RPBE//rev-vdW-DF2 predicts that SiHCl₃(ad) → SiHCl₂(ad) + Cl(ad) on Co/Si-terminated CoSi(100) precovered with 20.5 × 10¹⁴ Co atoms/cm² (1.17 nm² cell) (remark: an adsorbed state may be short-lived; further bonds break past the saddle) has a reverse barrier referenced to the products adsorbed separately of 2.50 eV.